monoclinic ordered Hg0.4Zn0.6Se0.6Te0.4 (No. 8) by HSE06 => theoretical max. energy gap near E_F 0.809 eV, theoretical energy of the lowest unoccupied state relative to the highest occupied state 0.809 eV
orthorhombic K2CuP (No. 63), neutral P vacancy (VP), 32-atom cell by HSE06 => theoretical max. energy gap near E_F 0.846 eV, theoretical energy of the lowest unoccupied state relative to the highest occupied state 0.187 eV, net spin magnetization integrated over the cell 1 μ_B, maximum atom-resolved spin moment 0.041 μ_B
rhombohedral ordered Mg0.5Cd0.5In2O4 (No. 160) by HSE06 => theoretical max. energy gap near E_F 2.145 eV, theoretical energy of the lowest unoccupied state relative to the highest occupied state 2.145 eV
Sn4GeSe10 (P-3m1), neutral Li interstitial, 45-atom cell by HSE06+D3(BJ) => theoretical max. energy gap near E_F 0.703 eV, theoretical energy of the lowest unoccupied state relative to the highest occupied state 0.000 eV